Calculated properties

[HSE06 hybrid DFT] ordered Hf0.5Zr0.5BiS [Imm2]: calculated energy gap = 0.00 eV
[GLLB-SC] MgPb2I6 [C2/m]: harmonic mean of the directional hole effective masses = 0.746 m_0
[PBEsol+DMFT] NiW2 [I4/mcm]: largest persistent d-electron local moment in the paramagnet = 0.106 μ_B, largest instantaneous d-shell moment m_inst = 1.095 μ_B, ratio of the quasiparticle effective mass to the band mass = 1.117
[MACE-MPA-0 (machine-learned potential)] Ag2GeHgSTe3 [Cm]: G_VRH = 9.85 GPa, Hill-averaged Young's modulus = 26.84 GPa, highest Γ-point phonon frequency of the simulation cell = 300.5 cm⁻¹, energy relative to the composition-weighted average of Ag2HgGeS4 and Ag2HgGeTe4 in their I-42m forms = 4.948 meV/atom, νH = 0.363, polycrystalline longitudinal sound velocity = 2.752 km/s
[HSE06 hybrid DFT] ordered Sn0.125Ge0.25Si0.625 [I-42m]: a = 5.638 Å, unit cell dimension c = 11.24 Å, calculated density = 3.758 g cm⁻³, average distance from each atom to its closest neighbor = 2.398 Å
[MACE-MPA-0 (machine-learned potential)] As2CaCd2 [I4/mmm]: ΔEf = -0.40 eV/atom
[r2SCAN+rVV10] Li5Mn [Cmmm] (remark: not the ground state): net magnetization = 0.72 Bohr magnetons per atom
[r2SCAN+rVV10] K4Na2AsP [P-6m2]: harmonic mean of the directional hole effective masses = 0.903 m_0